Computed values

Compound & Case & Functional & Remark & Result \\
\hline
gaseous Mo(EtCp)(CO)2⁺ & singlet, rearranged, cation of: dicarbonyl(ethylcyclopentadienyl)molybdenum & PBE0-D3(BJ)//ωB97X-D3(BJ) & a ground state's spin is unsure & triplet energy relative to the singlet (without ZPE) 0.02 eV \\
gaseous RhO(OH)2⁻ & singlet, anion of: dihydroxooxorhodium & PBE0-D3(BJ)//ωB97X-D3(BJ) & a ground state's spin is unsure & triplet energy relative to the singlet (without ZPE) -0.02 eV \\
gaseous HfHCl & name: chlorohydridohafnium & r2SCAN-D4//ωB97X-D3(BJ) & - & triplet energy relative to the singlet (without ZPE) 0.14 eV \\
gaseous IrBr4⁺ & singlet, cation of: iridium tetrabromide & r2SCAN-D4//ωB97X-D3(BJ) & - & triplet energy relative to the singlet (without ZPE) 0.46 eV \\
gaseous BHEt⁻ & singlet, anion of: ethylhydridoboron & ωB97M-V//ωB97X-D3(BJ) & a ground state's spin is unsure & triplet energy relative to the singlet (without ZPE) 0.33 eV \\
gaseous ScMe2⁻ & singlet, anion of: dimethylscandium & B2GP-PLYP-D3(BJ)//ωB97X-D3(BJ) & - & triplet energy relative to the singlet (without ZPE) 0.51 eV \\
gaseous Co(SiH3)(CO)3 & name: tricarbonyl(silyl)cobalt & PBE0-D3(BJ)//ωB97X-D3(BJ) & - & triplet energy relative to the singlet (without ZPE) 0.39 eV \\
gaseous Ru(OAc)3⁻ & singlet, anion of: tris(acetato)ruthenium & ωB97M-V//ωB97X-D3(BJ) & - & triplet energy relative to the singlet (without ZPE) 0.46 eV \\
gaseous Ta(O)Me & name: methyloxotantalum & B2GP-PLYP-D3(BJ)//ωB97X-D3(BJ) & - & triplet energy relative to the singlet (without ZPE) 0.10 eV \\
gaseous Hf(OEt)⁺ & singlet, cation of: ethoxohafnium & B2GP-PLYP-D3(BJ)//ωB97X-D3(BJ) & - & triplet energy relative to the singlet (without ZPE) 0.57 eV \\
gaseous RuEt(CO)⁻ & singlet, anion of: carbonyl(ethyl)ruthenium & B2GP-PLYP-D3(BJ)//ωB97X-D3(BJ) & a ground state's spin is unsure & triplet energy relative to the singlet (without ZPE) 0.51 eV \\
gaseous ScF & name: scandium monofluoride & B2GP-PLYP-D3(BJ)//ωB97X-D3(BJ) & - & triplet energy relative to the singlet (without ZPE) 0.18 eV \\
gaseous La(SH)2⁻ & singlet, anion of: bis(sulfanyl)lanthanum & ωB97M-V//ωB97X-D3(BJ) & a ground state's spin is unsure & triplet energy relative to the singlet (without ZPE) 0.48 eV \\
gaseous RuMeCl3 & name: trichloro(methyl)ruthenium & B2GP-PLYP-D3(BJ)//ωB97X-D3(BJ) & a ground state's spin is unsure & triplet energy relative to the singlet (without ZPE) 0.13 eV; quintet-state electronic energy relative to the singlet state 0.59 eV \\
gaseous Pt(OAc)⁻ & singlet, rearranged, anion of: (acetato)platinum & ωB97M-V//ωB97X-D3(BJ) & - & triplet energy relative to the singlet (without ZPE) 0.37 eV \\
gaseous HfCp2Cl⁻ & singlet, anion of: chlorobis(cyclopentadienyl)hafnium & B2GP-PLYP-D3(BJ)//ωB97X-D3(BJ) & - & triplet energy relative to the singlet (without ZPE) 0.32 eV \\
gaseous MoMe(CO)3⁺ & singlet, cation of: tricarbonyl(methyl)molybdenum & r2SCAN-D4//ωB97X-D3(BJ) & - & triplet energy relative to the singlet (without ZPE) 0.42 eV \\
gaseous RhCp(CO) & name: carbonyl(cyclopentadienyl)rhodium & r2SCAN-D4//ωB97X-D3(BJ) & a ground state's spin is unsure & triplet energy relative to the singlet (without ZPE) -0.03 eV \\
gaseous Ni(allyl)⁺ & singlet, cation of: (allyl)nickel & r2SCAN-D4//ωB97X-D3(BJ) & - & triplet energy relative to the singlet (without ZPE) 0.74 eV \\
gaseous ZrEtCl2⁻ & singlet, rearranged, anion of: dichloro(ethyl)zirconium & B2GP-PLYP-D3(BJ)//ωB97X-D3(BJ) & a ground state's spin is unsure & triplet energy relative to the singlet (without ZPE) 0.16 eV \\
gaseous RuH(PF3)2⁻ & singlet, anion of: hydridobis(trifluorophosphine)ruthenium & r2SCAN-D4//ωB97X-D3(BJ) & - & triplet energy relative to the singlet (without ZPE) 0.40 eV \\
gaseous IrOF2⁺ & singlet, cation of: difluorooxoiridium & PBE0-D3(BJ)//ωB97X-D3(BJ) & - & triplet energy relative to the singlet (without ZPE) 0.20 eV \\
gaseous ScCl2⁻ & singlet, anion of: scandium dichloride & B2GP-PLYP-D3(BJ)//ωB97X-D3(BJ) & - & triplet energy relative to the singlet (without ZPE) 0.38 eV \\
gaseous ZrCpMe2⁻ & singlet, anion of: (cyclopentadienyl)dimethylzirconium & B2GP-PLYP-D3(BJ)//ωB97X-D3(BJ) & a ground state's spin is unsure & triplet energy relative to the singlet (without ZPE) 0.09 eV \\